Computed values

With LDA, we obtain for a 2D sheet of ZrNBr (both in-plane lattice constants changed by -2%) an ionization energy of 6.44 eV. With PBE, we obtain for HfTiO4 (F-43m) a volume of 27.4 Å³ per atom. When Fe4N (Pm-3m) is measured, the saturation moment per atom is 1.8 μB. Calculations on Fe$_4$N (Pm-3m, cubic) with PBE yield a magnetic moment of 1.92 μB per atom. When unstrained InSb (ZnS type, F-43m) is measured, the band gap is 0.17 eV (298 K). Calculations on wurtzite InSb (P6$_3$mc, hexagonal) (under biaxial strain of +3% in the (11-20) plane, other dimensions fixed) with SCAN yield a calculated band gap of 0.00 eV. Calculations on SiGe (P3m1) (-0.75% biaxial strain in the (0001) plane) with r2SCAN0 yield a calculated smallest direct gap of 2.764 eV. With HSE06@PBE, we obtain for SiGe$_5$N$_8$ (Pm, monoclinic) (+2.4% uniaxial deformation along [010]) a calculated smallest direct gap of 3.629 eV. With PBEsol, we obtain for PbCs$_2$O$_3$ (Cmcm, orthorhombic) a volume of 22.1 Å³ per atom. With r2SCAN, we obtain for Pb$_2$F$_2$ClBr (P4mm, tetragonal) (+3% uniaxial deformation along [100]) a mean electronic relative permittivity of 4.448 and a long-wavelength refractive index (mean over directions) of 2.109.